First-principles data

crystal	symmetry	theory	remark	ΔE_mix vs. P21/m FeTaTe3 and P21/m FeTaSe3 [meV/atom]
monoclinic Fe2SeTa2Te5	No. 6	rev-vdW-DF2	doubtful: it includes the strain energy of another functional's geometry	5.246